silicon on the Al sublattice at the Σ3 (112)[1$\bar{1}$0] symmetric tilt grain boundary in NiAl with the CsCl structure, areal solute density 1.24 atoms/nm² / RPBE (remark: not checked against measurements) / segregation energy relative to the equivalent site in bulk NiAl (negative if bound), most stable site -0.11 eV